Simulation summary

At the PET-MAD-S 1.6 (machine-learned potential) level, cubic perovskite BaMoO3 (Pm-3m) shows a volume of 13.2 Å³/atom.
According to r2SCAN, Cd$_5$S$_2$SeTe$_2$ (R3m) (-1.5% strain applied along the [0001] axis) has a volume of 29.7 Å³/atom.
According to PET-OMat-S (machine-learned potential), BaPbTi$_2$S$_6$ (P4/mmm) has a volume of 22.2 Å³/atom.
At the PBE level, TiWRh$_3$Co$_3$ (P$\bar{4}$m2) shows a volume of 13.0 Å³/atom.